[hybrid DFT (HSE06)] bixbyite indium(III) oxide, Co substitutional on In, charge -1, spin 3/2, on the In site with 6 O at a mean 2.19 Å, about C2 symmetry, nucleus: Co with 6 O at 2.09 to 2.24 Å, part of the defect and with the most spin (remark: transition-metal guests' couplings missed their lab check; the orbital term is left out, and may be large): ⁵⁹Co HFC principal value Aii of least magnitude = -149 MHz, cobalt-59 hyperfine coupling tensor eigenvalue with the second-largest absolute value = -163 MHz, largest-magnitude ⁵⁹Co principal HFCC Aii = -182 MHz, core contribution to the ⁵⁹Co Fermi-contact hyperfine constant = -238 MHz